Simulation summary

| Compound | Symmetry | Theory | Shear modulus [GPa] | Young's modulus [GPa] |
|---|---|---|---|---|
| Fe2TbGe2 | #139 | DFT (r2SCAN) | 58 | 149 |